Calculated properties

Ta2NbGe6 (001) (C222), d_slab = 6.8 Å | SevenNet-0 (machine-learned potential) | surface energy: 1.17 J m⁻²
W3Ge2Si4 (Fmm2), neutral silicon vacancy (next to 2 Ge, 3 Si and 5 W), pure-element reservoirs, 27-atom supercell | DFT (PBE) | E_f: 2.13 eV
InGa3Se2S2 (Pm) | PBE+D3(BJ) | formation energy: -0.61 eV per atom
CuAu-type NiPt, palladium atom occupying a platinum lattice site, 1/16 substitution | DFT (PBEsol) | N(E) within ~0.4 eV of E_F: 1.455 states/eV per atom | spin polarization P close to the Fermi level: -36.66 % | net spin magnetization integrated over the cell: 16.13 Bohr magnetons | maximum local spin moment: 0.688 Bohr magnetons
NbMo2CN2 (P3m1), phosphorus atom occupying a carbon lattice site, 1/4 substitution | DFT (PBE) | ΔE_sub: 1.03 eV
BaAl4 (I4/mmm), neutral Ba vacancy, under +1.5% of biaxial strain in the (001) plane, 25-atom cell, Al-rich | revPBE+D3(BJ) (remark: doubtful: it includes the strain energy of another functional's geometry) | E_f: 3.03 eV
TaMoS4 (P-6m2), As substituting for S (next to 3 Ta), 25% As | r²SCAN+rVV10 (remark: doubtful) | N(E) within ~0.4 eV of E_F: 0.276 states/eV per atom
4H-carborundum | HSE06 hybrid DFT | theoretical bandgap: 3.22 eV; vs experiment: band gap 3.28 eV (4H, 300 K)
HfRu (Cmmm), neutral ruthenium vacancy, (110)-oriented, in-plane biaxial strain of -2%, supercell size 32 atoms | DFT (PBEsol) | N(E) within ~0.4 eV of E_F: 0.305 states/eV per atom
AlTaCSi (11-20) (R3m), d_slab = 6.1 Å | revPBE | WF: 3.95 eV
Mg4S3Te (P3m1), Cl substituting for S (site 3 of 3), 8.33% Cl | DFT (PBEsol) | cell parameter a: 4.201 Å | c lattice constant: 13.22 Å | average distance from the dopant site to its 4 nearest neighbors: 2.651 Å | change in average atomic volume: 1.532 %
PtAgMg (Imma) | WC | theoretical bandgap: 0.00 eV
GeC2Si7 (Cm) | PET-OMAD-S (machine-learned potential) | formation energy: 0.14 eV per atom
GeBiSbTe4 (R3m), sheet, 2L | rev-vdW-DF2 | mean nearest-neighbour (NN) spacing: 3.007 Å | thickness t measured between outermost atomic centres: 25.11 Å | average interlayer spacing: 13.94 Å
titanium(III) nitride, boron atom occupying a nitrogen lattice site, 1/16 substitution | DFT (PBE) | cell parameter a: 4.264 Å | average distance from the dopant site to its 6 nearest neighbors: 2.138 Å | change in average atomic volume: 1.028 %
B4 magnesium monosulfide (10-10), d_slab = 13.9 Å | r2SCAN meta-GGA | ionization potential: 6.59 eV